Calculated properties

## amorphous In-Ga-Zn-O (In:Ga:Zn = 2:1:3), O atom (bonded to 2 Ga and 1 Zn; 3.74 Å from the defect) at an O vacancy with one H 3.7 Å away (charge +1; as H on metal; the missing O was bonded to 3 In and 2 Zn; the metals nearest to the vacant site are Zn at 2.2 Å, In at 2.2 Å, In at 2.3 Å, In at 2.5 Å and Zn at 2.5 Å)
LAK on r2SCAN geometries results
remark: such values missed their lab check; a learned potential made the glass
¹⁷O C_Q: 5.00 MHz